First-principles data

With PBEsol ΔSCF on HSE06 geometries, we obtain for an N atom (bonded to 3 Si at 1.70 to 1.92 Å; 2.7 Å from the defect's centre; 1.0 Å into the amorphous Si3N4 from the interface) at an O vacancy (charge -1; spin moment 1 μB; 0.4 Å into the amorphous SiO2 from the interface) in a stack of SiO2 on Si3N4 (remark: atoms' shifts narrowly missed their lab check; one small model of the interface; the carrier is trapped on other atoms nearby) a N 1s core-level shift in the initial-state approximation, with respect to the same atom in the absence of the defect of -1.19 eV and a final-state contribution to the N 1s core-level shift relative to the same atom without the defect of -0.23 eV.
With r²SCAN ΔSCF on r²SCAN+rVV10 geometries, we obtain for an N atom (bonded to 2 C and Hf, and to Ti of the surface; N-C 1.47 Å, N-Hf 2.16 Å, N-surface Ti 2.29 Å) of intact adsorbed HfCp(NMe2)3 on bare TiN(100) (coverage 0.86 per nm²) (remark: not checked against measurements) an initial-state part of the N 1s shift (relative to N bonded to 2 C and Hf in gaseous HfCp(NMe2)3, a mean over 3 such atoms, after adding the adsorbate-free surface's work function) of 1.33 eV.